First-principles data

| compound | symmetry | theory | formation energy [eV per atom] |
|---|---|---|---|
| Sc3Al2InN6 | C2/m | DFT-PBEsol | -1.31 |